{"formula": "amorphous In-Ga oxide (In:Ga = 2:1)", "case": "O atom (bonded to 1 In and 2 Ga; to 2 In and 2 Ga without the defect; 3.82 Å from the defect) at interstitial H (charge -1; as a hydroxyl; nearest metals In at 2.4 Å, In at 2.6 Å, In at 2.7 Å, In at 2.8 Å and Ga at 3.1 Å)", "xc": "HSE06 on r²SCAN geometries", "remark": "such values missed their lab check; a learned potential made the glass; metals trap two of the electrons, and in HSE06 such forms are almost never as stable as charge +1", "¹⁷O NMR quadrupolar coupling parameter C_Q [MHz]": 5.06}
{"formula": "gas-phase reaction Al(iPr-amd)I2 → Al(CH3CH(CH3)NC(CH3)NCHCH3)I2 + CH3", "case": "iPr-amd: N,N'-diisopropylacetamidinate", "xc": "a collision-limit estimate on ωB97M-V//PBE0-D3(BJ) with Lindemann falloff", "remark": "not checked against measurements", "log10(k_max / s⁻¹) at 300 °C in 100 Pa N2, with k_max an upper bound on the rate constant": -10.1}
{"formula": "Al on Zn's site with added H near the interface of amorphous Al2O3 on amorphous InGaZn4O7", "case": "0.1 Å into the amorphous InGaZn4O7 from interface 1", "xc": "HSE06 hybrid DFT", "remark": "one site in one model; the passivant doesn't stay bonded at the defect; its depth differs with its charge; not checked against measurements", "E_reaction (passivation, H2 reservoir) at EF = E_midgap of amorphous InGaZn4O7, negative for exothermic [eV]": -1.54}
{"formula": "clean (111) surface of copper", "case": "reaction Hf(NO3)4 → HfN4O12* (with its ring open) at a full inhibitor layer of acetic acid (bound by AcOH → C2H3O2* + ½ H2; 6.7 per nm²), less one molecule per cell,, in-plane cell area 1.48 nm²", "xc": "rev-vdW-DF2//r²SCAN+rVV10", "remark": "not checked against measurements; the inhibitors move aside, over an unknown barrier; the top may be a constrained point on the way into the layer", "transition-state energy referenced to the reactants at infinite separation [eV]": 0.07, "reaction barrier from the adsorbed state [eV]": 0.69}
{"formula": "layered hexagonal (held flat) GaN with Ca on 16.7% of the cation sites and Ti on 16.7% of the cation sites", "case": "stress-free, one quasi-random Ga32Ca8Ti8N48 cell", "xc": "DFT-LDA", "remark": "the same calculation in HSE06 missed its lab check", "calculated E_gap (counting any defect levels) [eV]": 0.85}
{"formula": "gaseous PMe2(vinyl)", "xc": "PBE0-D3(BJ)", "shortest P-C bond in the coordination sphere of the central atom [Å]": 1.808, "maximum centre–ligand P–C bond distance [Å]": 1.842, "IAO partial charge of the central P atom [e]": 0.59, "net Bader charge on the P center [e]": 1.61}
{"formula": "gaseous B(CF3)3", "case": "name: tris(trifluoromethyl)borane", "xc": "ωB97X-D3(BJ)", "energy of zero-point vibrations [eV]": 1.294}
{"formula": "Ru(PF3)(ads) → Ru(ads) + PF3(ads) on Ru(0001)", "xc": "harmonic transition-state theory on optB88-vdW//rev-vdW-DF2", "remark": "the same calculation in rev-vdW-DF2 missed its lab check on barriers; a bond is so stretched that an adsorbate may be little more than its pieces; a ligand is bound by another atom than usual", "log10 of the forward rate constant in s⁻¹ at 200 °C": 7.9, "log10 of the forward rate constant in s⁻¹ at 300 °C": 8.8, "log10 of the forward rate constant in s⁻¹ at 400 °C": 9.4}
{"formula": "As dangling bond (back-bonded to two Ga) near the Al2O3/As-terminated GaAs(001) interface", "case": "0.7 Å into the GaAs from interface 1, the upper As-terminated (001) face of GaAs against Al2O3, total charge +1, reaction: As-H + H in a bond of the channel → bare As + H2", "xc": "HISS", "remark": "one path at one site in one model; the bonds that change differ from those named; an end point may not be fully relaxed; more than one step, with one saddle converged; the path dips below its start; the reactants have a lower arrangement; not checked against measurements", "barrier for the forward reaction [eV]": 0.85}
{"formula": "a-InGaZnO (In:Ga:Zn = 4:2:3)", "case": "In atom (neighbours O at 2.03, 2.14, 2.14 and 2.23 Å; H at 1.86 Å; nearest metal Ga at 3.12 Å; 1.86 Å from the defect) at an O vacancy holding one H (charge +1; as H on metal; the missing O was bonded to 3 In; nearest metals In at 2.0 Å, In at 2.2 Å, In at 2.2 Å, Ga at 3.0 Å and Zn at 3.1 Å)", "xc": "HSE06 ΔSCF on r²SCAN geometries", "remark": "not checked against measurements; a learned potential made the glass; without the cell's charged background, about 0.2 eV higher per unit of positive charge", "In 3d core-level binding energy shift relative to the In average in the defect-free film [eV]": 0.11}
{"formula": "the aqueous cleavage of the Si-N bond of Si(OSiH3)(NH2)2-NHSiH3 (a cluster model of silicon oxynitride) by HF2⁻", "case": "3 further explicit waters, etchant at 1 mol/L, associative path", "xc": "ωB97M-V/C-PCM//B3LYP-D4", "remark": "this method missed its lab check; in ωB97M-V/SMD it lies below a neighboring minimum, so is no barrier from that side", "relative Gibbs energy of TS2 (hydrogen transfer, 25 °C, separated reactants as zero) [kJ/mol]": 55.5, "Gibbs free energy of TS3 (H transfer) relative to the separated reactants at 25 °C [kJ/mol]": 57.4}
{"formula": "amorphous TiO2 with 4.1×10¹⁴ OH/cm²", "case": "reaction O-H* + HfCl4 → O-HfCl3* + HCl at a full inhibitor layer of 3-hexyne (bound by hexyne + H* → C6H11*; 2.7 per nm²), less one molecule per cell,, A = 1.46 nm², P = 10 Pa", "xc": "transition-state theory on rev-vdW-DF2//r²SCAN+rVV10", "remark": "not checked against measurements; an unconfirmed saddle; one patch of a glass that a learned potential made; the separated products may be too high; with estimated vibrations", "log10(r_net / s⁻¹) per site at 150 °C, competing reactions neglected": -0.3, "log10(r_net / s⁻¹) per site at 250 °C, competing reactions neglected": 2.5, "log10(r_net / s⁻¹) per site at 350 °C, competing reactions neglected": 3.9}
{"formula": "low-density amorphous structure of InGaZnO4 at 4.75 grams per cubic centimetre", "case": "Ga atom (bonded to 4 O at 1.81 to 1.94 Å) (the higher in coupling of 2 such), pristine structure from quench run 1", "xc": "HSE06 on r²SCAN geometries", "remark": "such values missed their lab check; a learned potential made the glass", "⁷¹Ga C_Q [MHz]": 25.6}
{"formula": "P42/nmc-phase ZrO2 whose cation sites are 6.25% Gd and whose O sites are 1.56% vacant, the vacancies compensating the dopant", "case": "epitaxially strained to the (111) plane of the polar phase at +2% biaxial strain, in its own lowest-energy orientation, single Zr30Gd2O63 SQS", "xc": "r²SCAN+rVV10", "remark": "the tetragonal cell is distorted, and is tetragonal only on average", "cell volume divided by the number of cation sites [Å3]": 34.62, "(σxx + σyy)/2 with z along the plane normal, tensile positive [GPa]": 4.2}
{"formula": "wurtzite-structure GaN with 25% of its cation sites occupied by Er", "case": "fully relaxed, single Ga36Er12N48 SQS", "xc": "HSE06 hybrid DFT", "remark": "the same calculation in r2SCAN+rVV10 missed its lab check", "high-frequency dielectric constant perpendicular to the c axis": 5.46, "ε∞ parallel to c": 5.55}
{"formula": "AlN", "case": "H atom occupying a N lattice site (H_N), charge state -2, off-site H (interstitial–vacancy-like), free-carrier scattering neglected, defect concentration 1×10²⁰ cm⁻³", "xc": "r²SCAN + T-matrix and Boltzmann transport", "remark": "this method missed its lab check on dopants that give free carriers; its structure depends on the supercell's size", "average mass-only phonon-defect scattering rate at 2 THz [ns⁻¹]": 0.024, "average mass-only phonon-defect scattering rate at 3 THz [ns⁻¹]": 0.12, "average mass-only phonon-defect scattering rate at 4 THz [ns⁻¹]": 0.35, "average mass-only phonon-defect scattering rate at 6 THz [ns⁻¹]": 1.6, "average mass-only phonon-defect scattering rate at 8 THz [ns⁻¹]": 7.4, "average mass-only phonon-defect scattering rate at 12 THz [ns⁻¹]": 6.0}